Simulation summary

Crystal, Space group, System, Method, Remark, Result
PdS₂, P3̄m1, -, DFT (PBE), doubtful: it includes the strain energy of another functional's geometry, energy relative to the Pbca structure 73.12 meV/atom
CuF₆Li₃, R3̄, -, LAK, -, largest spin moment on one atom 1.182 μB
ordered Hf₀.₅Ti₀.₅Si₀.₅Ge₀.₅O₄, I4̄m2, -, SevenNet-0 (machine-learned potential), -, energy of formation -2.68 eV per atom
ordered SnSe₀.₅Te₀.₅, C2/m, -, DFT-LDA, -, volume 28.0 Å³ per atom
ordered ZnS₀.₅Se₀.₅, Cm, -, DFT-LDA, -, mean electron mass 0.13 electron masses
As₂In₃P, Imm2, -, DFT-LDA, -, energy of formation -0.21 eV per atom
GeN₄Si₂, Cc, -, DFT (PBEsol), -, volume 10.3 Å³ per atom
C₂CdSc₄Sn, P6̄m2, -, DFT (PBE), -, volume 18.5 Å³ per atom
GeLaLiP₂, Pmmm, -, SevenNet-0 (machine-learned potential), -, shear modulus (Hill average) 14.41 GPa; Young's modulus (Hill average) 39.93 GPa
F₂Li, Cmce, -, SevenNet-l3i5 (machine-learned potential), doubtful: it includes the strain energy of another functional's geometry, energy of formation -1.84 eV per atom
WSe2, -, "sheet, +1% biaxial strain in its plane", DFT (PBEsol), -, calculated smallest direct gap 1.557 eV
PtSSe, P1, -, r2SCAN+rVV10, doubtful: it includes the strain energy of another functional's geometry, energy relative to the C2/m order 2.075 meV/atom